{"formula": "intermetallic CaAu2GaAl", "sg": "P4/nmm, #129", "case": "(100) slab, 4.3 Å thick layer", "xc": "r²SCAN", "mean distance to the nearest neighbour [Å]": 2.604, "distance between the film's outermost nuclei [Å]": 2.886, "shortest distance between two atoms [Å]": 2.482}
{"formula": "ThPo2Br2", "sg": "C2/m, #12", "case": "(001) slab, 13.5 Å thick layer", "xc": "PBEsol", "mean distance to the nearest neighbour [Å]": 2.950, "distance between the film's outermost nuclei [Å]": 11.44, "shortest distance between two atoms [Å]": 2.880}
{"formula": "magnesium gallium telluride MgGa2Te4", "sg": "R-3m, #166", "case": "two-dimensional structure, thickness 1 layer", "xc": "HSE06+D3", "mean distance to the nearest neighbour [Å]": 2.626, "height between the outermost atoms [Å]": 10.44, "lattice constant a [Å]": 4.217}
{"formula": "intermetallic YRhAu2", "sg": "I4/mmm, #139", "case": "(100) slab, 8.0 Å thick layer", "xc": "r²SCAN", "mean distance to the nearest neighbour [Å]": 2.781, "distance between the film's outermost nuclei [Å]": 6.044, "shortest distance between two atoms [Å]": 2.682}